First-principles data

amorphous InGaZnO4 with a low mass density of 5.24 g cm⁻³, Zn atom (bonded to 4 O at 1.87 to 2.13 Å), defect-free, melt-quenched sample 7; LAK on r2SCAN geometries (remark: such values missed their lab check; a learned potential made the glass; the sign means little, as η is near 1); nuclear quadrupole coupling constant C_Q of ⁶⁷Zn: 28.9 MHz